Compound & Space group & Case & Functional & Remark & Result \\
\hline
pristine GaAs(110) & - & C atom (bonded to 3 H and Si; one of 2 alike) of intact adsorbed SiMe2(NMe2)2, coverage 0.74 per nm² & r²SCAN ΔSCF on r²SCAN+rVV10 geometries & not checked against measurements & C 1s core-level shift with respect to C bound to 3 H and Si in gaseous bis(dimethylamino)dimethylsilane 0.00 eV; C 1s XPS binding energy shift due to initial-state effects, relative to C attached to 3 H and Si in bis(dimethylamino)dimethylsilane (BDMADMS) vapor 1.30 eV; core-hole screening component of the C 1s XPS chemical shift (relative to C with 3 H and one Si as bonded neighbors in SiMe2(NMe2)2 vapor) -1.30 eV \\
wurtzite ZnO & P63mc & In on Zn's site next to a vacancy of Zn, in its lowest form at each charge & DD-r²SCAN & not checked against measurements & lowest principal value of the force dipole tensor at defect charge q = 0 (positive when it dilates the crystal) 1.9 eV; intermediate eigenvalue of the elastic dipole tensor in charge state 0 (positive for lattice expansion) 8.4 eV; elastic dipole tensor, max. principal value (q = 0, > 0 for expansion) 9.1 eV \\
amorphous Ga-Zn oxide (Ga:Zn = 2:1) & - & Ga atom (bonded to 4 O at 1.83 to 1.89 Å) (the lower in coupling of 2 such), defect-free, quenched sample 3 & r²SCAN with semicore states & such values missed their lab check; a learned potential made the glass; the sign means little, as η is near 1 & ⁷¹Ga C_Q -14.2 MHz \\
decomposition of chemisorbed or physisorbed SiClI$_2$ to surface-bound SiClI and I on Co/Si-terminated CoSi$_2$(110) & - & - & r²SCAN+rVV10//rev-vdW-DF2 & the same calculation in rev-vdW-DF2 missed its lab check; the saddle has no imaginary mode on a rigid slab & forward barrier E$_a$,fwd, referenced to the adsorbed reactant 0.02 eV \\
a-Ga-Zn-O (cation ratio Ga:Zn = 1:5) & - & O atom (bonded to 1 Ga and 3 Zn; 2.97 Å from the defect) at interstitial H (charge -1; as H on metal; nearest metals Zn at 1.6 Å, Zn at 1.7 Å, Zn at 2.4 Å, Zn at 2.4 Å and Zn at 3.0 Å) & r2SCAN & such values missed their lab check; a learned potential made the glass; usually not the lowest form at this charge & ¹⁷O quadrupolar coupling constant C_Q -2.62 MHz; quadrupole asymmetry parameter η 0.18 \\
low-cristobalite SiO$_2$ (101) facet carrying trimethylsilyloxy groups at 2.4/nm² and OH at 2.4/nm² & - & Si atom (in a molecule with no bond to the surface; bonded to 3 O and C) of intact adsorbed Si(nPr)(OMe)3, coverage 0.61 per nm² & PBEsol ΔSCF on r²SCAN+rVV10 geometries & its lab check passed, but had no case like this; one of several forms of this termination & Si 2p3/2 BE (vs. E$_{vac}$ of the adsorbate-free surface, one-point calibration to experiment) 106.70 eV; E$_B$(Si 2p3/2) − E$_B$(substrate Si 2p3/2) -0.88 eV \\
ordered Hf$_{0.5}$Zr$_{0.5}$O$_2$ & Pc & Al-Ta pair (AlHf–TaHf), an ordered alloy, in its lowest form at each charge & DD-r²SCAN & not checked against measurements & (-1/0) acceptor level above the valence band 5.33 eV; pressure coefficient of the energy separation from the VBM up to the (0/-1) level 18 meV/GPa; pressure dependence of the (0/-1) level depth below E$_C$, d(E$_C$ − E$_T$)/dP -5 meV/GPa \\
single Y atom adsorbed on Ru(0001) with a monolayer of H in the fcc hollow sites & - & - & rev-vdW-DF2 & the same calculation in r2SCAN+rVV10 missed its lab check on metal adatoms; the adatom is metastable, as it's lower once it enters or rearranges the surface & atomic adsorption energy with respect to the isolated atom (negative means binding) -4.821 eV \\